1. Ca5Re2N6 (space group C2/c, No. 15): HSE06, on r²SCAN's cells pressure coefficient of the HSE06 band gap -4.1 meV per GPa, volume deformation potential a_V of the HSE06 bandgap 0.38 eV
2. SrZrN2 (space group R-3m, No. 166): HSE06, on r²SCAN's cells pressure coefficient of the HSE06 band gap -8.1 meV per GPa, volume deformation potential a_V of the HSE06 bandgap 1.31 eV